Simulation summary

We ran transition-state theory on optB88-vdW//r²SCAN+rVV10 (no better than guessing on published processes) on the initial uptake of bis(cyclopentadienyl)dimethylhafnium after the inhibitor 3-hexyne (100 Pa; a full layer wherever it stays) on clean W(110) vs. a-Si₃N₄ bearing 4.3 NH₂/nm² and 4.3 NH/nm² (p_precursor = 10 Pa) (remark: r2SCAN+rVV10 missed its lab check on sticking probabilities; first steps on ideal surfaces, not a film's selectivity; one patch of a glass that a learned potential made; the limits are for a further step that takes 1 s or no time; the slab has a lower form; this approach missed its lab check on selectivity; uptake on W(110) may be too low) and found that its lower limit of log10 of the uptake rate on W(110) over that on Si3N4 (350 °C) is -20.1 and its upper limit of log10 of the uptake rate on W(110) over that on Si3N4 (350 °C) is -18.6.